Calculated properties

crystal	space group	functional	elastic stiffness coefficient c<sub>44</sub> [GPa]	Voigt-Reuss-Hill Poisson ratio ν<sub>VRH</sub>	polycrystalline longitudinal sound velocity [km/s]	polycrystalline shear wave velocity [km/s]	θ<sub>D</sub> from the mean sound velocity [K]
tetragonal FePt<sub>6</sub>Cd intermetallic	P4/mmm	SevenNet-l3i5 (machine-learned potential)	93.49	0.361	4.425	2.066	276.9
hexagonal tungsten iron phosphide W<sub>2</sub>Fe<sub>3</sub>P	P6<sub>3</sub>/mmc	PET-OMat-S (machine-learned potential)	104.2	0.308	5.447	2.867	416.7